Simulation summary

Formula	Space group	System	Method	Remark	Result
amorphous In-Ga-Zn-O (In:Ga:Zn = 3:1:2)	-	O atom (bonded to 1 In, 1 Ga and 2 Zn; 3.31 Å from the defect) at an O vacancy holding two H (charge +2; as one H on metal and a hydroxyl; the missing O was bonded to 1 In and 2 Zn; nearest metals Zn at 1.9 Å, Zn at 2.0 Å, In at 2.1 Å, In at 3.3 Å and Ga at 3.4 Å)	r²SCAN	such values missed their lab check; a learned potential made the glass	quadrupole coupling C_Q of ¹⁷O 1.67 MHz; field-gradient asymmetry η 0.23
amorphous GeS2	-	one H2O molecule, at one cell's lowest site, centred 2.49 Å from the nearest atom of the undisturbed glass, closest contact O to Ge 1.94 Å, at rest	r2SCAN+rVV10	a learned potential made the glass	harmonic wavenumber of the guest with the glass held still (highest mode) 3370 cm-1; harmonic wavenumber of the guest with the glass held still (2nd highest mode) 2580 cm-1; harmonic wavenumber of the guest with the glass held still (3rd highest mode) 1470 cm-1; harmonic wavenumber of the guest with the glass held still (4th highest mode) 940 cm-1; harmonic wavenumber of the guest with the glass held still (5th highest mode) 660 cm-1; harmonic wavenumber of the guest with the glass held still (6th highest mode) 490 cm-1
C-type yttrium sesquioxide	-	fluorine–fluorine complex (F<sub>O</sub>–F<sub>O</sub>), charge -1, spin 1/2, about C1 symmetry, nucleus: F with 4 Y at 2.33 to 2.42 Å, 1 F at 2.49 Å and 4 O at 2.58 to 2.65 Å, part of the defect, 4.5 Å from the atom with the most spin	r2SCAN on HSE06 geometries	in a test radical the isotropic part was over 25% off the all-electron value	isotropic ¹⁹F hyperfine coupling a 0.29 MHz; axial ¹⁹F hyperfine coupling b (A∥ = a + 2b) 0.28 MHz
CH<sub>2</sub> adsorbed on the Si-terminated (110) face of Mo<sub>3</sub>Si after preadsorption of 7.4 CH<sub>3</sub> species per nm²	-	surface cell area 1.35 nm²	rev-vdW-DF2	the layer rearranges into a lower form than its reference	shortest bond from adsorbate C to surface Si 2.00 Å; shortest bond from adsorbate C to surface Mo 2.17 Å; shortest bond from adsorbate H to surface Mo 1.90 Å; longest C-H bond length within the adsorbate 1.19 Å
Nb–O bond cleavage in NbO(OH)2-ONbO(OH)2 (a cluster model of Nb2O5) by H3PO4 in aqueous solution	-	3 additional explicit waters, etchant concentration 1 mol L⁻¹, via initial coordination of the entering ligand to the metal, not the lowest route located	r2SCAN-D4/SMD//B3LYP-D4	this method missed its lab check; rough, as a constrained structure stands in for a saddle; the metal has fewer neighbors than in many solids, so may react far more easily than its film; the metal may hold too few waters; ωB97M-V's barriers on metals are below measured ones; forms with a further bridge, which can be much lower, were left out	Gibbs energy barrier at 25 °C (largest rise from the reactants or any minimum reached first) 43.6 kJ/mol
a-GaZnO (Ga:Zn = 5:1)	-	Ga atom (bonded to 5 O; 3.47 Å from the defect) at an O vacancy holding two H (charge +2; as one H on metal and a hydroxyl; the missing O was bonded to 3 Ga; nearest metals Ga at 1.8 Å, Ga at 2.0 Å, Ga at 2.2 Å, Ga at 3.1 Å and Zn at 3.6 Å)	LAK on r2SCAN geometries	such values missed their lab check; a learned potential made the glass; the sign means little, as η is near 1	quadrupole coupling C_Q of ⁷¹Ga -9.1 MHz
gas-phase DEA of AsCl<sub>2</sub>(hmds) releasing the bis(trimethylsilyl)amide anion and neutral AsCl<sub>2</sub>	-	hmds: bis(trimethylsilyl)amido	r2SCAN-D4//ωB97X-D3(BJ)	not checked against measurements	thermochemical threshold energy at 0 K 0.49 eV
outward migration of hydrogen at Ru(10-10)	-	most weakly bound atom of a 14.4 atoms/nm² H adlayer (10 per cell), the rest remaining adsorbed, from its most stable site at a depth of 2.15–4.3 Å to its most stable subsurface site within 2.15 Å of the surface	r2SCAN+rVV10 on rescaled rev-vdW-DF2 geometries	not checked against measurements	overall barrier (without zero-point energy) 0.81 eV
glassy Ga<sub>2</sub>O<sub>3</sub>	-	O atom (of a hydroxyl; neighbours Ga at 2.05 Å (which has 6 O), Ga at 2.12 Å (5 O), Ga at 2.19 Å (5 O); H at 0.979 Å; 0.98 Å from the defect) at interstitial H (charge +1; as a hydroxyl; nearest metals Ga at 2.5 Å, Ga at 2.5 Å, Ga at 2.6 Å, Ga at 2.8 Å and Ga at 2.8 Å)	r²SCAN	such values missed their lab check; a learned potential made the glass	quadrupole coupling C_Q of ¹⁷O -5.13 MHz; field-gradient asymmetry η 0.22
2×2 adatom structure of clean Si(111)	-	reaction PH2C(CH3)3(g) → PHC(CH3)3* + H* (dissociative adsorption; PHC(CH3)3 goes to the Si rest atom and H to the Si adatom) at an adatom and the nearest rest atom (bare Si and bare Si), 1.54 nm² surface cell	HSE06-D3(BJ)//r2SCAN+rVV10	not checked against measurements; the path was followed in a higher electronic state; the surface has already gained unpaired spins	adsorption energy before reaction (negative if bound) -1.50 eV
polar orthorhombic Hf<sub>0.25</sub>Zr<sub>0.75</sub>O<sub>2</sub> (space group 29) with a cation-site Ge fraction of 3.12%	-	zero external stress, single Zr<sub>24</sub>Hf<sub>7</sub>GeO<sub>64</sub> SQS cell, lowest-lying free (unconstrained) switching path found, 32-f.u. cell	r²SCAN	not checked against measurements	switching barrier 23.4 meV per formula unit
hydroxylated anatase TiO2(001), with 4.7 terminal OH per nm²	-	O atom (in CH3O3S; bonded to S, and to Ti of the surface; one of 2 alike) of the adsorbed product of the step OH* + MeSO3H → O3SMe* + H2O, coverage 0.78 per nm²	r2SCAN on r2SCAN+rVV10 geometries	the real surface's full reconstruction is left out; the product may have lower forms	Bader charge of O (ground state) -1.33 e; Bader charge of O (with the core hole, counting its charge) -0.77 e; adsorbate's gain of Bader electrons with the core hole (which overstates the charge transfer) 0.22
amorphous In-Zn oxide (In:Zn = 1:3)	-	Zn atom (bonded to 4 O at 2.00 to 2.06 Å), defect-free, quenched sample 7	HSE06 on r2SCAN geometries	such values missed their lab check; a learned potential made the glass	quadrupole coupling C_Q of ⁶⁷Zn 33.1 MHz
non-polar Pbcn phase of Hf<sub>0.75</sub>Zr<sub>0.25</sub>O<sub>2</sub> with 6.25% of the cations replaced by Sc and 1.56% of the O sites vacant for charge compensation	-	fully relaxed, single Hf<sub>23</sub>Zr<sub>7</sub>Sc<sub>2</sub>O<sub>63</sub> SQS	r2SCAN+rVV10	not checked against measurements	shortest edge of the pseudocubic cell 4.946 Å; middle edge of the pseudocubic cell 5.196 Å; longest edge of the pseudocubic cell 5.656 Å
α-quartz silicon(IV) oxide	-	tin–vacancy complex (Sn<sub>Si</sub>–V<sub>Si</sub>), μ<sub>tot</sub>(q = 0) = 0 μB, μ<sub>tot</sub>(q = -1) = 1 μB	DD-r2SCAN	the same atoms are lower as another defect	mass-weighted displacement ΔQ between the charge states (0/-1) 7.33 amu^½ Å; largest displacement of an atom between the charge states (0/-1) 1.14 Å
4H-SiC(000-1) surface with each topmost C atom capped by one H atom	-	O atom (bonded to C and Si of the surface) of adsorbed atomic O, adsorbed at an areal density of 1.02/nm²	PBEsol ΔSCF on r2SCAN+rVV10 geometries	at best metastable, as a reacted form is lower; a bond of the surface opens	core-level O 1s binding energy (from the vacuum level of the adsorbate-free surface, calibrated to one measured line) 534.77 eV
the reaction SiClF3* → SiF3* + Cl* on Si-terminated tetragonal WSi2(112) precovered with 9.6 F per nm²	-	1.24 nm² cell	harmonic transition-state theory on RPBE//rev-vdW-DF2	the barrier may be too high, as the path starts above the reactants' lowest state; the surface itself rearranges; the layer rearranges into a higher form than its reference, and a lower one may exist; may include a further rebuilding of the surface	log10 of the reaction probability per collision from the gas (300 °C, if the layer doesn't block it) -30.9
an O vacancy with added NH near the interface of monoclinic HfO2(001) on amorphous SiO2	-	0.7 Å into the monoclinic HfO2 from interface 1	r²SCAN	one site in one model; not checked against measurements	binding energy (positive if bound) relative to a free NH radical (charge +2 before and after) 2.08 eV; binding energy (positive if bound) relative to a free NH radical (charge +1 before and after) 3.88 eV; binding energy (positive if bound) relative to a free NH radical (charge 0 before and after) 6.26 eV; binding energy (positive if bound) relative to a free NH radical (Fermi level at mid-gap of monoclinic HfO2) 3.92 eV
monoclinic hafnium(IV) oxide	-	niobium–tin complex (Nb<sub>Hf</sub>–Sn<sub>Hf</sub>), net charge +1 e	r²SCAN	-	Bader charge of O (mean over 2 atoms 3.1 Å from the defect's centre) -1.30 e; Bader charge of Hf (one atom 3.2 Å from the defect's centre) 2.66 e; Bader charge of O (one atom 3.3 Å from the defect's centre) -1.29 e; Bader charge of O (one atom 3.7 Å from the defect's centre) -1.31 e; Bader charge of O (one atom 3.8 Å from the defect's centre) -1.34 e; Bader charge of Hf (one atom 4.4 Å from the defect's centre) 2.65 e
diffusion of the pair of substitutional Al and a vacancy on Ti sites along the Σ3 (111)[1-10] symmetric tilt grain boundary in rock-salt TiN	-	-	GGA-PBEsol	not checked against measurements	segregation energy from the same defect in bulk TiN (negative if bound) 0.01 eV
the reaction cyclo[CCHCHCHCH]* → CHCHCHCHC* on Al/Ru-terminated RuAl(110)	-	-	rev-vdW-DF2	not checked against measurements	reaction energy (each species adsorbed separately) -0.31 eV
calcium difluoride	Fm-3m, #225	diffusion of interstitial silver, path: the lowest for long-range travel, charge +1	r²SCAN	depends on the cell's size; an unconfirmed saddle; not checked against measurements	migration barrier at a hydrostatic volume change of -1.5% 2.286 eV; migration barrier at a hydrostatic volume change of +1.5% 2.101 eV; migration barrier at -2% biaxial strain in the (001) plane in the most favourable orientation 2.290 eV; migration barrier at +2% biaxial strain in the (001) plane in the most favourable orientation 1.963 eV; migration barrier at -1% strain under uniaxial stress along [110] in the most favourable orientation 2.117 eV; migration barrier at +1% strain under uniaxial stress along [110] in the most favourable orientation 2.087 eV
a-InGaO (In:Ga = 2:1)	-	In atom (bonded to 5 O; 2.95 Å from the defect) at an O vacancy (charge 0; the missing O was bonded to 1 In and 2 Ga; nearest metals Ga at 1.7 Å, Ga at 2.0 Å, In at 2.4 Å, In at 2.9 Å and Ga at 3.7 Å)	LAK on r2SCAN geometries	such values missed their lab check, which had only other elements; a learned potential made the glass; it may ionize in a larger cell; the sign means little, as η is near 1	quadrupole coupling C_Q of ¹¹⁵In 236 MHz
amorphous In-Ga-Zn-O (In:Ga:Zn = 4:1:1)	-	In atom (bonded to 5 O; 3.87 Å from the defect) at interstitial H (charge +1; as a hydroxyl; nearest metals Zn at 2.3 Å, Ga at 2.5 Å, In at 2.6 Å, In at 3.4 Å and In at 3.4 Å)	r²SCAN	not checked against measurements; a learned potential made the glass; includes a lasting rearrangement of the glass; without the cell's charged background, about 0.2 eV higher per unit of positive charge; with the core hole its sign may differ	initial-state In 1s binding-energy shift (relative to its element's mean in the defect-free film) -0.13 eV; initial-state In 1s binding-energy shift (relative to the same atom without the defect) 0.01 eV